Calculated properties

* La2RuN3 (space group C2/c), (011) surface: r²SCAN+rVV10 work function 2.51 eV